DFT results

Q: What does r²SCAN give for Mn5Sn (Cmmm)?
A: The K0 is 77 GPa.